DFT results

| compound | symmetry | case | functional | result |
|---|---|---|---|---|
| HgSnSe | Cmme | - | r2SCAN+rVV10 | total magnetic moment per atom 0.00 μB/atom |
| Ni5ZrO4(BO3)2 | Pmc21 | - | r2SCAN+U | average volume per atom 9.9 Å³/atom |
| Hf3SiC2 | P63/mmc | - | rev-vdW-DF2 | formation energy per atom -0.92 eV per atom |
| RaAg2GeS4 | I222 | - | r2SCAN+rVV10 | total magnetic moment per atom 0.00 μB/atom |
| Sc3PbO | Pm-3m | (110) surface | r2SCAN+rVV10 | E_vac − EF 3.38 eV |
| CdAsP | I212121 | (011) surface | r2SCAN | surface energy 0.70 J m-2 |
| LaY3Sc4O12 | Pm | - | r2SCAN | density ρ 5.15 g/cm3; E_hull (compound itself excluded from the hull) 20 meV/atom; cohesive energy 7.16 eV per atom |
| (110)-oriented MgZr3N surface | Pm-3m | - | r2SCAN | E_vac − EF 3.40 eV |